[r²SCAN+rVV10//rev-vdW-DF2] decomposition of adsorbed CHCHCCHCHCHC to adsorbed CCHCHCHC and adsorbed C2H2 on the Rh(100) surface (remark: not checked against measurements): reaction energy (each species adsorbed separately) = -0.28 eV
[optB88-vdW//rev-vdW-DF2] dissociation of adsorbed RuOF4 into adsorbed RuOF3 and F on Si-precovered Ru(0001) (11.8 Si atoms per nm²), 1.02 nm² cell (remark: the same calculation in rev-vdW-DF2 missed its lab check on clean surfaces' barriers; the layer has a lower arrangement that the search missed; the surface itself rearranges; further bonds break past the saddle): energy of the transition state relative to the gas-phase reactant = -6.95 eV, energy of the transition state less that on the clean surface, both relative to the gas = -2.50 eV
[rev-vdW-DF2] hydroxylated (0001) face of wurtzite-phase ZnO with bridging OH at an areal density of 5.6 nm⁻², band of the Zn-O stretch of OH bonded to Mo and Zn (one mode per cell) at the reacting site after the step O-H* + MoO2Cl2 → O-MoO2Cl* + HCl, 1.1 nm² cell (remark: the slab has an unscreened polarization field; the product may have lower forms): mean length of the stretching bonds = 2.093 Å
[r²SCAN on HSE06 geometries] sapphire (Al2O3), hydrogen–calcium complex (H(i)–Ca(Al)), charge -1, spin 1/2, about C1 symmetry, nucleus: O with 3 Al at 1.84 to 1.92 Å, 1 H at 2.00 Å and 1 Ca at 2.29 Å, 2.0 Å from the atom with the most spin (remark: this charge is never the stable one): quadrupole coupling eQVzz/h of ¹⁷O = 3.17 MHz, net spin on the atom (in its Voronoi cell) = 0.077 electrons
[r²SCAN+rVV10//rev-vdW-DF2] HCOOH* dissociation to COOH* + H* on CO/Mo(110) with 10.7 CO species/nm², 1.12 nm² cell (remark: not checked against measurements): reaction energy (each species adsorbed separately) = -0.58 eV
[r²SCAN+rVV10] β-Si3N4(10-10) with NH2 and NH coverages of 4.5 and 4.5 nm⁻², band of the bend of NH bonded to two Si (2 modes per cell) at the reacting site before the step N-H* + Hf(NMe2)4 → N-Hf(NMe2)3* + HNMe2, 1.3 nm² cell (remark: not checked against measurements): infrared intensity (per cell, field normal to the surface) = 0.8 km/mol
[optB88-vdW//rev-vdW-DF2] Ru(PF3) adsorbed on Al/Ru-terminated RuAl(110) (remark: the same calculation in rev-vdW-DF2 missed its lab check): formation energy (against Ru(s), HF(g), PH3(g) and H2(g)) = -1.56 eV
[r²SCAN] Ga-Zn-O in the amorphous phase (Ga:Zn at. ratio 1:1), Zn atom (bonded to 4 O; 2.44 Å from the defect) at interstitial H (charge -1; as a hydroxyl; nearest metals Zn at 2.4 Å, Zn at 2.4 Å, Zn at 2.5 Å, Zn at 2.6 Å and Ga at 2.7 Å) (remark: not checked against measurements; a learned potential made the glass; metals trap two of the electrons; includes a lasting rearrangement of the glass; without the cell's charged background, about 0.2 eV higher per unit of positive charge; with the core hole its sign may differ): initial-state Zn 1s binding-energy shift (relative to its element's mean in the defect-free film) = 0.04 eV, initial-state Zn 1s binding-energy shift (relative to the same atom without the defect) = 0.18 eV
[r²SCAN molecular dynamics] amorphous SiO2 with 2.1 OSiMe3 and 2.1 OH groups per nm², recoil ejection of Si(CH3)3 from the surface, kick along the outward normal to the group Si(CH3)3 as a whole, which has 1 Si-O bond to the surface and whose Si lies 2.09 Å below the highest atom, 1.45 nm² cell at 0 K, one trajectory after a recoil of 11.59 eV (remark: a learned potential made the glass): kinetic energy of the Si(CH3)3 along the normal (at 104.8 fs) = 1.36 eV, kinetic energy of the Si(CH3)3 along the normal (at 133.3 fs) = 1.11 eV
[HISS] cubic O3Y2 (space group Ia-3), yttrium-site silicon (Si(Y)), on the Y site with 6 O neighbours at a mean 2.28 Å, net spin 1 μB at charge 0 and 0 μB at charge -1, in a metastable form at charge 0 (remark: it has rearranged away from the named sites; one charge is never the lowest (negative U); such values missed their lab check): relaxation energy (charge 0, from the geometry of charge -1) = 1.56 eV, Huang Rhys factor (charge 0, from the geometry of charge -1) = 34, effective phonon energy (charge 0, along the 0/-1 configuration coordinate) = 42 meV, relaxation energy (charge -1, from the geometry of charge 0) = 1.57 eV, Huang Rhys factor (charge -1, from the geometry of charge 0) = 32, effective phonon energy (charge -1, along the 0/-1 configuration coordinate) = 45 meV
[HSE06-D3(BJ) on r²SCAN+rVV10 geometries] one Br atom on free-standing pristine monolayer 1H-WS2, at the transition state for passing through (remark: bonds of the sheet break open; new bonds form within the sheet): net spin moment = 1 μB, calculated gap between the filled and empty levels at Γ (in a periodic sheet of 81 atoms) = 0.62 eV
[r²SCAN with HSE06 band edges] ordered Mg0.5Zn0.5O (space group Pmc2_1), interstitial cobalt (Co(i)), an ordered alloy (remark: a lower state may be missing; an unsure finite-size correction): zero phonon line (hole capture at charge +1) = 2.42 eV, relaxation energy (hole capture at charge +1) = 1.46 eV, mean phonon energy (hole capture at charge +1) = 40 meV, lower bound on the Huang Rhys factor (hole capture at charge +1) = 36.0, classical barrier to nonradiative capture (hole capture at charge +1) = 0.16 eV, emission width at 300 K (hole capture at charge +1) = 0.71 eV
[r²SCAN+rVV10] Ca/W co-substituted Pca2₁ ZrO2 (Ca on 3.12% of cation sites, W on 3.12% of cation sites), stress-free, one quasi-random Zr30CaWO64 cell, uniform polarization reversal with the polar and spacer layers swapping roles: volume per cation site (at the transition state) = 34.14 Å³, calculated band gap (at the transition state) = 3.16 eV
[r²SCAN] NV2 (space group P-31m), V_N–B complex, the lowest of the inequivalent N sites, B next to 6 V: shortest B-V distance = 2.05 Å, distance of B from the nearest ideal N site (a vacated one) = 0.00 Å
[r²SCAN+rVV10] hydroxylated (0001) slab of hexagonal La2O3 (OH coverage: 10.0 nm⁻²), C atom (in C8H24N4Ta; bonded to 3 H and N; one of 8 alike) of the adsorbed product of the step O-H* + Ta(NMe2)5 → O-Ta(NMe2)4* + HNMe2, coverage 0.83 per nm² (remark: one of several forms of this termination; the surface is metastable, as it has a lower form; the product may have lower forms): bond length C-H = 1.10 Å, bond length C-N = 1.45 Å, height above the adsorbate-free surface's top heavy atom = 4.1 Å
[r²SCAN+rVV10 with HSE06 band edges] Al4Sb3As (space group P-43m), Ag on Al's site, an ordered alloy: highest stable charge = 0.00 e, lowest stable charge = -2 e
[PBEsol on r²SCAN+rVV10 geometries] short-circuited IrAl(110)/HfO2(001)/IrAl(110) capacitor with a ferroelectric Pca2_1 film, 8 cation planes thick, CsCl-type IrAl strained to fit the film, abrupt single-domain model, polarization counted from cubic fluorite, polarized from bottom to top, with one O moved from the film's outermost layer into the electrode at the top interface, one per 79 Å², neutral cell (remark: the same calculation in r2SCAN+rVV10 missed its lab check): energy to move that O into the electrode = 3.65 eV
[PBEsol on HSE06 geometries] monoclinic HfO2 (space group P21/c), W on Hf's site next to a vacancy of Hf, charge -1, spin 1/2, about C1 symmetry, nucleus: Hf with 7 O at 2.05 to 2.26 Å, 3.63 Å from the atom with the most spin (remark: this charge is never the stable one): net spin on the atom (in its Voronoi cell) = 0.000 electrons
[r²SCAN] zinc-blende SeZn, zinc-site silicon (Si(Zn)), charge +2: on-site force constant of Si (in any direction) = 13.3 eV/Å²
[r²SCAN+rVV10 on rev-vdW-DF2 geometries] Ni(111) (clean surface), ordered monolayer of the phosphonic acid C11H25O4P (R-PO(OH)2 → RPO3H* + ½ H2, R = 11-hydroxyundecyl), 4.81 molecules per nm², 1 per cell (remark: this kind of calculation missed its lab check; such changes were mostly too negative): change in work function on coating = -0.60 eV
[r²SCAN on HSE06 geometries] ordered Hf0.5Zr0.5O2 (space group Pc), titanium–fluorine complex (Ti(Hf)–F(O)), polar orthorhombic phase, Hf and Zr in alternate (001) planes, charge +2, spin 1/2, on the O site with 1 Hf and 2 Zr at a mean 2.11 Å, about C1 symmetry, nucleus: O with 2 Hf at 2.02 to 2.20 Å and 1 Zr at 2.15 Å, 4.99 Å from the atom with the most spin (remark: in a test radical the isotropic part was over 25% off the all-electron value): isotropic ¹⁷O hyperfine coupling a = -4.36 MHz, axial ¹⁷O hyperfine coupling b (A∥ = a + 2b) = -3.83 MHz
[PBEsol] perovskite-type BaTiO3/BaSnO3 superlattice with (111) interfaces, 1 and 1 cation planes in turn, stress-free, space group Fm-3m, pseudocubic axes a ≤ b ≤ c (remark: not checked against measurements): lattice constant a = 4.045 Å, lattice constant b = 4.045 Å, lattice constant c = 4.045 Å, volume per formula unit = 66.18 Å³, mean bond angle at the anions that join octahedra = 180.0 degrees
[PBEsol] amorphous InGaZnO4 with 6.9 OH per nm², band of the twist of SiH2 bonded to two O (mixed with the bend of OH bonded to two Zn; one mode per cell) at the reacting site after the step O-H* + O-SiH2(NEt2)* → (O)2SiH2* + HNEt2 (earlier: SiH2(NEt2)2 binds at O-H and loses NEt2 as HNEt2), 1.2 nm² cell (remark: not checked against measurements; one small patch, and a learned potential made the glass; the product may have lower forms): infrared intensity (per cell, field normal to the surface) = 0.3 km/mol
[RPBE+D4] diffusion of the interstitial C in bulk tetragonal MoSi2 (remark: the same calculation in r2SCAN missed its lab check): migration barrier = 0.51 eV
[RPBE//r²SCAN+rVV10] fluorinated rutile SnO2 (110) facet with 9.3 × 10¹⁴ F atoms/cm², reaction Sn* + 4 F* + 2 PMe3(g) → Sn vacancy + SnF4(PMe3)2(g) at a top Sn atom (originally bonded to 5 O and 1 F), 1.29 nm² cell (remark: not checked against measurements; sensitive to the slab's thickness): overall reaction energy per atom removed = 1.01 eV
[HSE06 on r²SCAN geometries] amorphous In-Ga-Zn-O (In:Ga:Zn = 2:1:1), O atom (neighbours Ga at 1.92 Å (which has 5 O), In at 2.06 Å (4 O), Zn at 2.07 Å (4 O), Zn at 2.08 Å (4 O); 3.68 Å from the defect) at an O vacancy holding one H (charge 0; as H on metal; the missing O was bonded to 3 In and 1 Zn; nearest metals In at 2.0 Å, In at 2.1 Å, In at 2.4 Å, Zn at 2.5 Å and Zn at 3.5 Å) (remark: a learned potential made the glass; it may ionize in a larger cell; this form is never the stable one in HSE06): net s spin on the atom (in its PAW sphere) = 0.006 electrons, net p spin on the atom (in its PAW sphere) = 0.049 electrons
[ωB97X-D3(BJ)] oxidative addition reaction MoCl4 + H2S → MoH(SH)Cl4 in the gas phase (remark: a species has a lower, rearranged form; the bond is only partly broken in the product): Hirshfeld charge on the Mo in the product = 0.59 e
[DD-r²SCAN] 4H-CSi, carbon-site aluminum (Al(C)), on the quasi-cubic site of C, net spin 1 μB at charge +2 and 2 μB at charge +1, in a metastable form at charge +1 (remark: the same atoms are lower as another defect; the spin is unsure; other motions may carry the capture; such barriers missed their lab check, and real ones can be far lower): Marcus capture barrier (hole capture at charge +1) = 0.02 eV
[r²SCAN] CdTe (space group F-43m), decohesion between adjacent (100) planes, cut between atomic planes 1.64 Å apart, with Te outermost on one side and Cd on the other: traction (at a rigid opening of 1.05 Å) = 12.3 GPa, traction (at a rigid opening of 1.4 Å) = 11.2 GPa, traction (at a rigid opening of 1.9 Å) = 6.57 GPa, traction (at a rigid opening of 2.6 Å) = 2.44 GPa, traction (at a rigid opening of 3.6 Å) = 0.59 GPa
[PBEsol] Ta self-diffusion along the Σ3 (112)[1-10] symmetric tilt grain boundary in bcc Ta (remark: the same calculation in r2SCAN missed its lab check): activation energy including any defect formation (along [1-10]) = 3.48 eV, activation energy including any defect formation (along [11-1]) = 3.15 eV, activation energy in the easiest direction minus the bulk's = -0.69 eV
[r²SCAN] amorphous In-Ga-Zn oxide (In:Ga:Zn = 5:1:3), H atom (neighbours Zn at 1.66 Å (which has 3 O), Zn at 1.73 Å (3 O); nearest O at 2.51 and 2.57 Å; H at 2.29 Å) at an O vacancy holding two H (charge 0; as two H on metals; the missing O was bonded to 2 In and 2 Zn; nearest metals In at 2.1 Å, Zn at 2.3 Å, In at 2.4 Å, Zn at 2.6 Å and Zn at 3.7 Å) (remark: such values missed their lab check, which had only other elements; a learned potential made the glass; the sign means little, as η is near 1): quadrupole coupling C_Q of ²H = 0.043 MHz, field-gradient asymmetry η = 0.95
[LAK on r²SCAN geometries] bulk ZnTe (F-43m) in which 3.12% of the zinc sites are occupied by aluminum (impurity density 5.6×10²⁰ cm⁻³), periodic array of neutral dopants, at the undoped r2SCAN+rVV10 lattice, no spin-orbit coupling (remark: the same calculation in HSE06 missed its lab check; the sampled k-points may miss some valleys): Fermi level above the valence band edge = 2.598 eV, rise of the absorption edge = 0.509 eV, optical effective mass of the electrons = 0.260 m_e, unscreened plasma energy = 1.72 eV